{"formula": "La2GeBr2", "sg": "R-3m, no. 166", "xc": "r²SCAN+rVV10", "effective mass of holes in the a–b plane [m₀]": 1.2, "hole effective mass along the c axis [m₀]": 25}
{"formula": "claudetite (arsenious oxide)", "sg": "P21/c, no. 14", "xc": "r²SCAN+rVV10", "m* of holes at 6° from the a-axis [m₀]": 2.0, "b-axis hole effective mass [m₀]": 4.1, "valence-band hole effective mass at an angle of 6° to the reciprocal axis c* [m₀]": 4.3}
{"formula": "C14H14Cl2N4Pb", "sg": "P2/c", "xc": "r²SCAN+rVV10", "b-axis hole effective mass [m₀]": 3.6, "effective mass of holes at 3° to the c-axis [m₀]": 4.3, "hole effective mass at 3° from the normal to the bc plane [m₀]": 32}
{"formula": "AuMnCs2Se4", "sg": "Amm2, no. 38", "xc": "r²SCAN+rVV10", "b-axis hole effective mass [m₀]": 2.8, "m*h,a [m₀]": 4.3, "hole effective mass along the c axis [m₀]": 17}